DFT (PBEsol) gives B at the O position (site 1 of 3) in γ-Ti3O5 (1 out of 20) a substitution energy of 6.50 eV.
r2SCAN meta-GGA predicts that a neutral C-site vacancy in monoclinic Sc8C2O (#12) (33-atom cell, μi = μi(pure element)) has a defect formation energy of 2.09 eV.
r²SCAN+rVV10 predicts that a (10-10) slab of rhombohedral intermetallic LaRu2NiGa4 (#166) (thickness t = 6.0 Å) (remark: doubtful: it includes the strain energy of another functional's geometry) has a surface energy of 1.90 J/m².
vdW-DF2 gives a neutral Sc-on-Hf antisite defect (site 2 of 2) in monoclinic scandium hafnium niobium nitride (Sc2Hf3NbN6) (#12) (simulation box of 36 atoms) a density of states within about 0.4 eV of the Fermi level of 0.271 states/eV per atom.
mBEEF gives hexagonal zirconium gallium antimonide (Zr10Ga3Sb3) (#189) a density of states within about 0.4 eV of the Fermi level of 0.567 states/eV per atom.
HSE06 hybrid DFT predicts that a (10-10) slab of rhombohedral palladium ruthenium fluoride (PdRuF6) (#148) (thickness t = 4.3 Å) has a largest spin moment on one atom of 1.653 μB.
HSE06 hybrid DFT gives a (010) slab of orthorhombic hafnium titanium antimonide (HfTi2Sb) (#63) (thickness t = 10.0 Å) a work function of 3.21 eV.
optB88-vdW gives triclinic intermetallic Ru3Ir2Cu2Al3 (#2) a density of states within about 0.4 eV of the Fermi level of 0.896 states/eV per atom.
DFT (PBEsol) predicts that monoclinic intermetallic Pt2Cu4Al (#8) has a volume of 13.1 Å³ per atom.
r2SCAN meta-GGA gives a neutral Ga vacancy (next to 3 N and 1 P) in Ga2Al3N2P3 (P1) (30-atom cell) a mean outward shift of the defect site's first shell of neighbours of 0.223 Å and a largest shift of a host atom of 0.415 Å.
SG4 gives the (110) surface of NiAlGe (F-43m) (3.9 Å film) (remark: doubtful) a work function of 4.60 eV.
BEEF-vdW predicts that a (10-10)-oriented film of intermetallic VNi3 (thickness of about 8 Å, with substitution of the outermost Ni by Cu) has a work function of 4.87 eV.